Calculated properties

Formula, Space group, System, experiment, Functional, Remark, Result
NiAuCuIn, P42/mmc, -, -, r²SCAN, -, "near-Fermi-level density of states (DOS, window half-width ≈ 0.4 eV) 0.408 states/eV per atom; energy relative to the F-43m ordering -3.725 meV per atom"
Mo3Pt5, Cmmm, -, -, r²SCAN+D3(BJ), -, formation energy per atom -0.22 eV/atom
Sc3Co2Al4 intermetallic, "P-6, No. 174", no spin, -, PBEsol, -, computed bandgap energy 0.00 eV
Ti2Mn4Al3 intermetallic, "P-3m1, No. 164", -, -, vdW-DF-C09, -, "near-Fermi-level density of states (DOS, window half-width ≈ 0.2 eV) 0.589 states/eV per atom; near-EF spin polarization -84.76 %; largest atomic spin magnetic moment 1.397 Bohr magnetons"
Fe2Co3Ga intermetallic, "P-3m1, No. 164", +3% biaxial strain in the (0001) plane, -, TM, -, "near-Fermi-level density of states (DOS, window half-width ≈ 0.4 eV) 0.388 states/eV per atom; near-EF spin polarization -6.96 %; largest atomic spin magnetic moment 2.874 Bohr magnetons"
C14H24Pb2, "C2/m, No. 12", -, -, PET-OMAD-S+D3(BJ) (machine-learned potential), without LO-TO splitting, highest phonon wavenumber at q = 0 (without LO–TO splitting) 3097 cm⁻¹
CoNiCu3Al5, Cm, -, -, PET-OMat-S (machine-learned potential), -, bulk elastic modulus 127 GPa
Cs3RhF6 (cesium rhodium fluoride), "C2/m, No. 12", +2% uniaxial strain along [010], -, B3PW91, -, computed bandgap energy 4.78 eV
Ga2Y3N5 (gallium yttrium nitride), "C2/m, No. 12", -, -, SevenNet-l3i5 (machine-learned potential), without LO-TO splitting, highest phonon wavenumber at q = 0 (without LO–TO splitting) 602 cm⁻¹
K2Li2MoO4, C2/m, -, -, HSE06, doubtful, harmonic average of the effective mass of holes over crystal directions 3.384 m₀
ZrGeSiN4, "Imma, No. 74", -0.5% biaxial strain in the (001) plane, -, r²SCAN, -, mean atomic volume 10.7 Å^3/atom
Pb3SnS4, C2/c, -0.5% uniaxial strain along [001], -, HSE06, -, lattice constant a 14.56 angstrom; unit cell dimension b 8.397 angstrom; unit-cell parameter c 7.224 angstrom; density 6.931 g/cm³; average nearest-neighbour interatomic distance 2.930 angstrom; mean lateral strain ε_lat 0.155 %
Ag9Au intermetallic, "Pmmm, No. 47", -, -, PET-MAD-S 1.6 (machine-learned potential), -, mean atomic volume 17.5 Å^3/atom
La2SeO5, "Aem2, No. 39", -, -, r²SCANh, -, computed direct band gap 4.690 eV
Sr2CuF6 (strontium copper fluoride), "Cmce, No. 64", -1% uniaxial strain along [100], -, HSE06, -, magnetic moment 0.11 Bohr magnetons per atom
CdTe (cadmium telluride), "R-3m, No. 166", -, "CdTe (F-43m): shear modulus 14.2 GPa, Young's modulus 38 GPa (polycrystal, 298 K)", PET-OMAD-S+D3(BJ) (machine-learned potential), -, Voigt–Reuss–Hill shear modulus 19.97 GPa; isotropic Young's modulus in the Voigt–Reuss–Hill (VRH) scheme 51.58 GPa; elastic modulus C11 82.05 GPa; elastic modulus C12 44.30 GPa; elastic modulus C13 21.54 GPa; elastic modulus C33 51.93 GPa